Calculated properties

Within DFT (r2SCAN), rubidium hexafluorotantalate(V) (RbTaF6) [Fm-3m] (-1% uniaxial strain along [001]) is found to have an average volume per atom of 26.0 Å³ per atom.